Calculated properties

formula  space group  system  method  remark  result
added oxygen atom in amorphous Cu50Ta50  -  model-averaged, half filling of the ground-state site, ideal triplet O2 gas  DFT (r2SCAN)  not checked against measurements; the glass itself settled at a site, which makes this unsure; a most stable site has a host atom moved to another place, and a lower one may have been missed; a learned potential made the glass  log10 of the gas pressure in bar (25 °C) -131.3; log10 of the gas pressure in bar (100 °C) -103.0; log10 of the gas pressure in bar (400 °C) -52.9
one added water molecule, intact or split into two hydroxyls, in amorphous Ga-Zn oxide (Ga:Zn = 5:1)  -  Fermi level at the conduction band minimum, against water vapour  DD-PBE0  a learned potential made the glass; not checked against measurements, and a related check on crystals missed; without dispersion  standard deviation over sites beside voids of the formation energy (charge 0, as two hydroxyls) 0.38 eV; standard deviation over sites beside voids of the formation energy (charge 0, as a whole molecule) 0.43 eV
Br2-induced oxidation in water of the Cd–S linkage in a Cd(OH)(H2O)2–SH cluster representing CdS  -  extra explicit H2O: 3, etchant: 1 mol/L, reaction type: multistep oxidation  ωB97M-V/C-PCM//B3LYP-D4  this method missed its lab check; includes the metal's uptake of water; the metal may hold too few waters  Gibbs energy of the fourth transition state relative to the separated reactants (Cd-O forms and Cd-S breaks, 25 °C) -151.6 kJ/mol; Gibbs energy of the product complex relative to the separated reactants (25 °C) -172.1 kJ/mol
hydroxylated wurtzite ZnO(0001), with 5.6 bridging OH per nm²  -  Si atom (bonded to 3 H and N, and to O of the surface; one of 2 alike) of intact adsorbed trisilylamine, coverage 0.92 per nm²  HSE06 ΔSCF on r²SCAN+rVV10 geometries  not checked against measurements; the slab has an unscreened polarization field; at best metastable, as a reacted form is lower; a bond of the surface opens  core-level Si 2p3/2 binding-energy shift (relative to Si bonded to 3 H and N in gaseous SiH3(NSi2H6)) -2.74 eV
splitting of surface-bound N2O into surface-bound N2 and O on the rhodium (111) surface already carrying 1.9 cyclopentadienyl ligands per square nanometer  -  1.57 nm² of surface per periodic cell  optB88-vdW//rev-vdW-DF2  not checked against measurements  reaction energy (each species adsorbed separately) -2.40 eV
amorphous In-Zn oxide (In:Zn = 5:1)  -  O atom (bonded to 4 In; 2.84 Å from the defect) at an O vacancy holding two H (charge +2; as one H on metal and a hydroxyl; the missing O was bonded to 2 In and 1 Zn; nearest metals Zn at 1.8 Å, In at 2.2 Å, In at 2.5 Å, In at 3.4 Å and In at 3.4 Å)  DFT (r2SCAN)  such values missed their lab check; a learned potential made the glass  quadrupole coupling C_Q of ¹⁷O 2.47 MHz; field-gradient asymmetry η 0.71
rutile TiO2  P42/mnm  Ir on the Ti site (Ir_Ti), charge +2, spin 3/2, about D2h symmetry, nucleus: O with 1 Ir at 1.90 Å and 2 Ti at 2.06 Å, 1.9 Å from the atom with the most spin, mean of 4 alike  r²SCAN on HSE06 geometries  -  quadrupole coupling eQVzz/h of ¹⁷O -3.69 MHz; net spin on the atom (in its Voronoi cell) 0.261 electrons
GaN  -  Sn–Mn defect pair (Sn_Ga–Mn_Ga), charge +1, spin 2, about C1 symmetry, nucleus: N with 2 Ga at 1.94 to 1.95 Å, 1 Sn at 2.02 Å and 1 Mn at 2.06 Å, 2.06 Å from the atom with the most spin  hybrid DFT (HSE06)  -  net p spin on the atom (in its PAW sphere) 0.033 electrons
CH3N(CH3)CH2CH(O)N(CH3)CH3* dissociation to CH3N(CH3)CH(O)CHN(CH3)CH3* + H* at the (0001) surface of cobalt  -  -  optB88-vdW//rev-vdW-DF2  not checked against measurements  reaction energy (each species adsorbed separately) 0.30 eV
amorphous InGaZnO4 with 6.9 OH/nm²  -  band of the bend of OH bonded to two Zn (the lower in wavenumber of 2 such; one mode per cell) at the reacting site before the step O-H* + O-SiH3* → (O)2SiH2* + H2 (earlier: SiH3(NiPr2) binds at O-H and loses NiPr2 as HNiPr2), cell covering 1.2 square nanometres  r²SCAN+rVV10  such values missed their lab check in r2SCAN+rVV10; one small patch, and a learned potential made the glass; less sure, as it couples to atoms that were held  harmonic wavenumber 700 cm-1; harmonic wavenumber with D in place of H 515 cm-1
protolytic cleavage of a ligand from ReCl5 by CH3CH(CH3)OH yielding Re(CH3CH(CH3)O)Cl4 and HCl in the gas phase  -  -  transition-state theory with Eckart tunneling on PW6B95-D3(BJ)//ωB97X-D3(BJ)  the same calculation in ωB97M-V missed its lab check on rates; strong spin-orbit coupling is left out  log10 of the rate constant in cm³ molecule⁻¹ s⁻¹ (100 °C, high-pressure limit) -15.3; log10 of the rate constant in cm³ molecule⁻¹ s⁻¹ (200 °C, high-pressure limit) -15.3; log10 of the rate constant in cm³ molecule⁻¹ s⁻¹ (300 °C, high-pressure limit) -15.3; log10 of the rate constant in cm³ molecule⁻¹ s⁻¹ (400 °C, high-pressure limit) -15.2
gaseous Rh(CO)(thf)  -  name: carbonyl(tetrahydrofuran)rhodium  ωB97M-V//ωB97X-D3(BJ)  not checked against measurements; a ground state's spin is unsure  adiabatic ionization energy 6.55 eV
amorphous phase of ZrSiO4  -  reaction Zr-O + NH3 → Zr-NH2 + H-O of one molecule with one Zr-O bond, at the bond site of the lowest-energy saddle point identified  r²SCAN+rVV10  barely checked against measurements; a learned potential made the glass; probably about 0.2 eV too low, to judge by coupled cluster on molecules; the search is unsure in glasses with a metal; the attacked bond doesn't fully break  activation barrier (from the molecule's lowest state beside the bond) 0.84 eV
gas-phase dissociative ionization e⁻ + Y(NH2)(OiPr)2 → Y(OiPr)2 + NH2⁺ + 2 e⁻  -  -  PBE0-D3(BJ)//ωB97X-D3(BJ)  not checked against measurements  thermochemical threshold energy at 0 K 14.95 eV
interstitial O near the interface of SiO2 on Si0.75Ge0.25(001) strained to Si  -  1.7 Å into the Si0.75Ge0.25 from interface 1, bonded to 3 Si at charge +2, bonded to 2 Si at charge 0  DFT (r2SCAN)  one site in one model; shallow levels aren't counted  stable charge across the gap of Si0.75Ge0.25 0.00 e
gaseous Ru(CO)3(N2)  -  name: tricarbonyl(dinitrogen)ruthenium  G0W0@ωB97X-D3(BJ)//ωB97X-D3(BJ)  not checked against measurements  binding energy of occupied level 1 (counted from the highest, with levels of like energy grouped) 7.8 eV; binding energy of occupied level 2 (counted from the highest, with levels of like energy grouped) 8.2 eV; binding energy of occupied level 3 (counted from the highest, with levels of like energy grouped) 8.9 eV; binding energy of occupied level 4 (counted from the highest, with levels of like energy grouped) 9.9 eV; binding energy of occupied level 5 (counted from the highest, with levels of like energy grouped) 14.3 eV; binding energy of occupied level 6 (counted from the highest, with levels of like energy grouped) 15.0 eV